Formula; Symmetry; System; Theory; Result
MoPd; Pmma; +3% biaxial strain in the (100) plane; OFR2; "average DOS within approximately ±0.2 eV of the Fermi level 0.846 states/eV per atom; Fermi velocity averaged over the Fermi surface 3.453 10⁵ m/s"
Au (gold); #225; +1.5% biaxial strain in (111), no Poisson relaxation; DFT (LDA); "average DOS within approximately ±0.2 eV of the Fermi level 0.285 states/eV per atom; Fermi velocity averaged over the Fermi surface 13.36 10⁵ m/s; half-trace of the in-plane stress tensor (compression negative) 5.543 GPa"